DFT results

CoSb6Te2 (P-62m, No. 189)
functional: LDA
volume per atom: 25.3 Å³/atom